DFT results

Calculations on monoclinic Li3AsSSe3 (Cm, #8) with CAM-B3LYP yield a computed energy band gap of 5.48 eV.
Calculations on the (100) surface of MgRu2Sn2 (P4/mbm) (7.4 Å film) with HSE06 (remark: doubtful: it includes the strain energy of another functional's geometry) yield a specific surface energy of 1.93 J/m^2.